Compound & Symmetry & System & Functional & Remark & Result \\
\hline
vapor-phase conversion of Ti(CH$_{3}$)Cl$_{3}$ and AlH(CH$_{3}$)$_{2}$ into TiHCl$_{3}$ and Al(CH$_{3}$)$_{3}$ by exchange of ligands & - & - & r²SCAN-D4//ωB97X-D3(BJ) & not checked against measurements & 298 K enthalpy of the transition structure for elementary step 1 of 2 on the singlet PES relative to infinitely separated reactants -9.5 kJ mol⁻¹ \\
reaction Ni(EtCp)2(g) + SiH4(g) → NiSi(s) + 2 cyclo[C(CHCH3)CHCHCHCH](g) + 3 H2(g) & - & - & r²SCAN+rVV10//rev-vdW-DF2 & this method missed its lab check, putting depositions too far uphill & E$_{elec}$(products) − E$_{elec}$(reactants) 0.91 eV; free energy change of the reaction at 200 °C, 1 bar of each gas -1.29 eV; free energy change of the reaction at 300 °C, 1 bar of each gas -1.68 eV; free energy change of the reaction at 400 °C, 1 bar of each gas -2.07 eV \\
gaseous GeMe(SiH3) & - & name: methyl(silyl)germanium & binary-encounter-Bethe (BEB) theory on Hartree-Fock orbitals with an ωB97M-V threshold & this method missed its lab check & σ$_{max}$ (total electron-impact ionization) 11.7 Å² \\
amorphous In-Ga-Zn oxide (In:Ga:Zn = 1:1:2) & - & O atom (of a hydroxyl; neighbours Ga at 1.90 Å (which has 4 O), Zn at 2.07 Å (5 O); H at 0.978 Å; 0.98 Å from the defect) at interstitial H (charge +1; as a hydroxyl; nearest metals Ga at 2.4 Å, Zn at 2.6 Å, Zn at 2.8 Å, Ga at 2.8 Å and In at 3.0 Å), 1 eV broadening, energy scale calibrated to ZnO's measured peak & r²SCAN with a full core hole & not checked against measurements; a learned potential made the glass & σ$_{abs}$ at the only O K-edge peak 1.80 Mb \\
Si–Si bond cleavage by aqueous OH⁻ at the (111)-like SiH-Si corner site of the H-terminated Si10 cage cluster & - & 3 further explicit waters, etchant at 1 mol/L, associative path & ωB97M-V/SMD//B3LYP-D4 & this method missed its lab check & gas-phase electronic energy term in the Gibbs free energy barrier ΔG‡ at 25 °C -84.1 kJ mol⁻¹; continuum solvation contribution to the Gibbs energy of activation at 25 °C 74.0 kJ mol⁻¹; ZPE correction to the activation free energy at 25 °C 9.3 kJ mol⁻¹; thermal enthalpy contribution to ΔG‡ at 25 °C -2.1 kJ mol⁻¹; −TΔ‡S (25 °C) 59.9 kJ mol⁻¹ \\
HfSiO4 & I41/amd & Si on Hf's site next to a vacancy of O, charge -2, C1 symmetry, atom: the defect's Si, with 3 O as neighbours & PBEsol at r²SCAN's lattice & - & Einstein frequency along the stiffest axis (all other atoms fixed) 284 cm-1 \\
alpha-cristobalite SiO$_{2}$(101) with mixed OSiMe3/OH termination (2.4 and 2.4 groups/nm², respectively) & - & band of the antisymmetric deformation of CH3 bonded to Si (6 modes per cell) at the reacting site before the step O-H* + HfCl4 → O-HfCl3* + HCl, 1.6 nm² cell & PBEsol & such values missed their lab check in r2SCAN+rVV10; one of several forms of this termination & intensity-weighted average harmonic wavenumber 1382 cm-1 \\
the gas-phase protolysis Sn(OH)3Cl + H2O → Sn(OH)4 + HCl & - & - & transition-state theory with Eckart tunneling on ωB97M-V//ωB97X-D3(BJ) & this method missed its lab check on rates & log10 of the high-pressure-limit rate constant (cm³ molecule⁻¹ s⁻¹) at 100 °C -20.0; log10 of the high-pressure-limit rate constant (cm³ molecule⁻¹ s⁻¹) at 200 °C -18.8; log10 of the high-pressure-limit rate constant (cm³ molecule⁻¹ s⁻¹) at 300 °C -18.0; log10 of the high-pressure-limit rate constant (cm³ molecule⁻¹ s⁻¹) at 400 °C -17.4 \\
interstitial F in amorphous In-Ga-Zn oxide (In:Ga:Zn = 2:1:3) & - & mean over sites & DD-PBE0 & a learned potential made the glass; not checked against measurements; a lower hop is often missed; one hop doesn't show how mobile it is & minimum single-hop activation energy for F migration, q = -1 0.94 eV \\
Hf on Ga's site with added H near the interface of amorphous Al2O3 on β-Ga2O3(-201) & - & 2.3 Å into the β-Ga2O3 from interface 1 & HSE06 & one site in one model; its depth differs with its charge; not checked against measurements & binding energy (positive if bound) relative to interstitial H 4.3 Å into the β-Ga2O3 (Fermi level at the VBM of β-Ga2O3) -0.05 eV; binding energy (positive if bound) relative to interstitial H 4.3 Å into the β-Ga2O3 (Fermi level at mid-gap of β-Ga2O3) -0.05 eV; binding energy (positive if bound) relative to interstitial H 4.3 Å into the β-Ga2O3 (Fermi level at the CBM of β-Ga2O3) -0.05 eV \\
oxidative addition reaction IrH(PF$_{3}$)$_{3}$ + SiH$_{2}$Cl$_{2}$ → IrH(SiH$_{2}$Cl)Cl(PF$_{3}$)$_{3}$ in the gas phase & - & - & ωB97M-V//ωB97X-D3(BJ) & this method missed its lab check on transition metals' reaction enthalpies; the path may end in a higher isomer of the product & enthalpy of reaction at 298 K -75.9 kJ mol⁻¹; free enthalpy of reaction Δ$_{r}$G at 100 °C and 1 bar -2.6 kJ mol⁻¹; free enthalpy of reaction Δ$_{r}$G at 200 °C and 1 bar 17.8 kJ mol⁻¹; free enthalpy of reaction Δ$_{r}$G at 300 °C and 1 bar 38.1 kJ mol⁻¹; free enthalpy of reaction Δ$_{r}$G at 400 °C and 1 bar 58.3 kJ mol⁻¹ \\
reduced-density amorphous InGaZnO$_{4}$ (ρ = 5.53 g cm⁻³) & - & O atom (bonded to 1 In and 2 Ga; 3.09 Å from the defect) (the higher in shift of 2 such) at an O vacancy with one H 2.7 Å away (charge -1; as H on metal; the missing O was bonded to 1 Ga and 2 Zn; the metals nearest to the vacant site are Ga at 1.4 Å, Zn at 1.8 Å, Ga at 2.9 Å, Zn at 3.4 Å and Ga at 3.7 Å) & r2SCAN & not checked against measurements; a learned potential made the glass; metals trap two of the electrons, and in HSE06 such forms are almost never as stable as charge +1; without the cell's charged background, about 0.2 eV higher per unit of positive charge; with the core hole its sign may differ & O 1s binding energy shift in the initial-state approximation, relative to the O mean in the pristine film 0.05 eV; initial-state O 1s core-level shift (CLS) from the same atom's binding energy in the pristine structure -0.42 eV \\
aluminium nitride & - & Zr–Zr defect pair ($\mathrm{Zr_{Al}}$–$\mathrm{Zr_{Al}}$), charge +1, spin 1/2, about Cs symmetry, nucleus: N with 2 Al at 1.85 to 1.87 Å and 2 Zr at 2.06 to 2.07 Å, 2.06 Å from the atom with the most spin & HSE06 & - & nitrogen-14 hyperfine interaction tensor eigenvalue closest to zero -3.64 MHz; intermediate-magnitude principal value of the ¹⁴N hyperfine tensor 3.71 MHz; largest-magnitude principal value of the ¹⁴N hyperfine tensor -4.26 MHz; core spin-polarisation contribution to the ¹⁴N Fermi contact term -1.02 MHz \\
4H-carborundum & - & Al–B defect pair ($\mathrm{Al_{Si}}$–$\mathrm{B_{C}}$), 4H polytype, charge +4, C3v symmetry, local vibrational mode: the highest of 2, mostly of atoms other than the defect's B, 2-fold degenerate, in a phonon gap & PBEsol at r²SCAN's lattice & its lab check passed, but had no case like this & mode frequency (harmonic) 682 cm-1 \\
titanium trialuminide & #139 & P hopping between interstitial positions, on the way P takes a site of Al and pushes that atom out, in the slowest direction, within the (001) plane & RPBE + harmonic transition-state theory on rescaled r²SCAN geometries and vibrations & not checked against measurements; most of the impurity would be trapped at vacancies, so a measured diffusivity would be lower & log₁₀ D (D in m²/s) at 100 °C -22.1; log₁₀ D (D in m²/s) at 400 °C -14.9; log₁₀ D (D in m²/s) at 800 °C -11.5; Arrhenius activation energy E$_{a}$ of diffusion at 400 °C 1.21 eV; log₁₀[D₀/(m² s⁻¹)] at 400 °C -5.8 \\
bare wurtzite ZnO(10-10) & - & ordered monolayer of the thiol C6H6S (R-SH → RS* + H*, R = phenyl, H* on a surface anion), 2.39 molecules per nm², 2 per cell & rev-vdW-DF2 & this kind of calculation missed its lab check & SAM thickness (uncoated surface's top atom to molecules' top atom, H atoms excluded) 3.5 angstrom \\
gaseous GaMe3(py)⁻ & - & doublet, anion of: trimethyl(pyridine)gallium & ωB97X-D3(BJ) & - & energy of zero-point vibrations 5.266 eV \\
the aqueous cleavage of the Si-O bond of Si(OH)3-OC2H5 (a cluster model of deposited SiO2) by OH⁻ & - & 3 further explicit waters, etchant at 1 mol/L, associative path & ωB97M-V/SMD//B3LYP-D4 & this method missed its lab check & Gibbs energy of activation at 25 °C taken as the largest increase from the reactants or any preceding minimum 48.3 kJ mol⁻¹; common logarithm of the transition-state theory (TST) rate per bond per second in 1 molar etchant at 25 °C 4.3; log k$_{2}$ (Eyring, per bond, k$_{2}$ in M⁻¹ s⁻¹, 25 °C, infinite dilution) 6.0 \\
clean Pd(111) surface & - & F atom (bonded to 3 Pd of the surface) of the adsorbed product of the step WF6 → WF5* + F*, coverage 0.95 per nm² & r²SCAN ΔSCF on r²SCAN+rVV10 geometries & not checked against measurements; the product may have lower forms & ΔBE(F 1s) vs. F bonded to W in WF$_{6}$(g) (adsorbate-free surface work function Φ added) -6.17 eV; F 1s BE shift, initial-state part (adsorbate-free surface WF added, reference: F bonded to W in gas-phase WF$_{6}$) -2.36 eV; F 1s BE shift due to final-state effects, referenced to F bound to W in WF$_{6}$ vapor (WF of the adsorbate-free surface added to the BE) -3.81 eV \\
a-InZnO (In:Zn = 2:1) & - & In atom (bonded to 6 O at 2.14 to 2.26 Å), defect-free, quenched sample 3 & r2SCAN & such values missed their lab check, which had only other elements; a learned potential made the glass & ¹¹⁵In quadrupolar coupling constant C_Q 149 MHz; quadrupolar asymmetry parameter η$_{Q}$ 0.63 \\
normal Si–O bond close to the interface of HfO$_{2}$/SiO$_{2}$ on Si(110) & - & 1.0 Å into the amorphous SiO2 from interface 1, the upper (110) face of Si against SiO2, total charge 0, reaction: among the atoms of Si-O + H2O, a step that breaks O-H and forms O-H, O-Hf and Si-O & HISS + transition-state theory with a kT/h prefactor & one path at one site in one model; a more direct path may be much lower; an end point may not be fully relaxed; may include a change elsewhere in the stack; not checked against measurements & log10 k$_{f}$ (k$_{f}$ in s⁻¹, ZPE-corrected) at 125 °C 4.9; log10 k$_{f}$ (k$_{f}$ in s⁻¹, ZPE-corrected) at 400 °C 8.4; log10 k$_{r}$ (s⁻¹, ZPE-corrected, T = 125 °C) 9.4; log10 k$_{r}$ (s⁻¹, ZPE-corrected, T = 400 °C) 11.1 \\
oxygen vacancy in amorphous In–Ga–Zn–O (In:Ga:Zn = 4:2:3) & - & 168-atom sample no. 2 & HISS + transition-state theory with r²SCAN prefactors & a learned potential made the glass; not checked against measurements & log10 of the pre-exponential factor of the diffusion coefficient in cm²/s, q = +2, from 100 to 400 °C -0.9 \\
corundum (aluminum(III) oxide) & - & Y–Zr defect pair ($\mathrm{Y_{Al}}$–$\mathrm{Zr_{Al}}$), charge 0, spin 1/2, about C3 symmetry, nucleus: O with 3 Al at 1.83 to 1.98 Å and 1 Zr at 2.05 Å, 2.05 Å from the atom with the most spin, mean of 3 alike & HSE06 & - & ¹⁷O A$_{iso}$ -0.40 MHz; A$_{dip}$(¹⁷O) (A∥ = A$_{iso}$ + 2A_dip) -2.74 MHz; integrated spin magnetization in the atom's Voronoi volume 0.031 electrons; p-orbital spin population in the atom's PAW sphere 0.006 electrons \\
TiBr4 adsorbed on Si-terminated C54-TiSi2(111) precovered with 3.7 N(CH3)2 per nm² & - & 1.36 nm² cell & r²SCAN+rVV10//rev-vdW-DF2 & the same calculation in rev-vdW-DF2 missed its lab check on clean surfaces; an adsorbed state may be short-lived & E$_{ads}$ (negative if bound) -0.82 eV \\
a-InZnO (In:Zn = 5:1) & - & Zn atom (bonded to 4 O; 2.72 Å from the defect) at interstitial H (charge -1; as a hydroxyl; nearest metals Zn at 2.5 Å, Zn at 2.7 Å, In at 2.8 Å, In at 2.8 Å and In at 2.9 Å) & r2SCAN & not checked against measurements; a learned potential made the glass; it may ionize in a larger cell; metals trap two of the electrons, and in HSE06 such forms are almost never as stable as charge +1; without the cell's charged background, about 0.2 eV higher per unit of positive charge; with the core hole its sign may differ & Zn 1s binding energy shift in the initial-state approximation, relative to the Zn mean in the pristine film 0.45 eV; initial-state Zn 1s core-level shift (CLS) from the same atom's binding energy in the pristine structure 0.40 eV \\
TiO$_{2}$-terminated (001) face of tetragonal SrTiO$_{3}$, bare to begin with, after each of 2.5 O per nm² is replaced by 2 Br & - & reaction O(surface) + Br2(g) → 2 Br(surface) + 1/2 O2(g), 1.21 nm² cell & rev-vdW-DF2//r²SCAN+rVV10 & not checked against measurements; a rebuilt layer, which a real surface needn't reach & mean energy of reaction for building up this coverage from zero -0.26 eV \\
bare Co(0001) following chlorine adsorption, 14.3 × 10¹⁴ cm⁻² Cl added & - & removal of one surface atom as CoCl3(g), 0.63 nm² cell & RPBE//r²SCAN+rVV10 & not checked against measurements; a rebuilt layer, which a real surface needn't reach; an upper bound & minimum removal energy over the sites sampled, any ligands coming from the surface -0.22 eV \\
amorphous In-Ga-Zn oxide (In:Ga:Zn = 1:3:6) & - & Zn atom (bonded to 4 O; 3.82 Å from the defect) at an O vacancy (charge 0; the missing O was bonded to 1 Ga and 2 Zn; nearest metals Zn at 1.3 Å, Ga at 1.6 Å, Ga at 2.8 Å, Zn at 2.9 Å and Zn at 3.4 Å) & HSE06 on r²SCAN geometries & such values missed their lab check; a learned potential made the glass & ⁶⁷Zn NMR quadrupolar coupling parameter C_Q -20.3 MHz \\
gaseous Cu(acac)(C2H4) & - & name: (acetylacetonato)(ethylene)copper & G0W0@ωB97X-D3(BJ)//ωB97X-D3(BJ) & not checked against measurements & vertical ionization energy from occupied level 1 (counted from the HOMO, degenerate levels as one) 8.2 eV; vertical ionization energy from occupied level 2 (counted from the HOMO, degenerate levels as one) 8.3 eV; vertical ionization energy from occupied level 3 (counted from the HOMO, degenerate levels as one) 9.2 eV; vertical ionization energy from occupied level 4 (counted from the HOMO, degenerate levels as one) 9.7 eV; vertical ionization energy from occupied level 5 (counted from the HOMO, degenerate levels as one) 9.9 eV; vertical ionization energy from occupied level 6 (counted from the HOMO, degenerate levels as one) 10.5 eV \\
amorphous Ga-Zn oxide (Ga:Zn = 1:5) & - & Zn atom (bonded to 4 O; 3.40 Å from the defect) at interstitial H (charge -1; as a hydroxyl; nearest metals Zn at 2.5 Å, Zn at 2.5 Å, Zn at 3.3 Å, Zn at 3.4 Å and Zn at 3.6 Å) & LAK on r²SCAN geometries & such values missed their lab check; a learned potential made the glass; it may ionize in a larger cell; metals trap two of the electrons, and in HSE06 such forms are almost never as stable as charge +1 & ⁶⁷Zn NMR quadrupolar coupling parameter C_Q 27.1 MHz \\
rutile SnO$_{2}$, clean (110) surface & - & ordered monolayer of the amine C8H19N (R-NH2 → RNH2*, R = octyl), 4.66 molecules per nm², 2 per cell & rev-vdW-DF2 & this kind of calculation missed its lab check; sensitive to the slab's thickness; not every molecule is bonded to the surface & SAM thickness (uncoated surface's top atom to molecules' top atom, H atoms excluded) 9.9 angstrom \\
Ti$_{2}$AlN & #194 & Au substitutional on Ti ($\mathrm{Au_{Ti}}$) & optB86b-vdW on r²SCAN geometries & not checked against measurements & solution energy of Au relative to bulk Au and bulk Ti 2.82 eV \\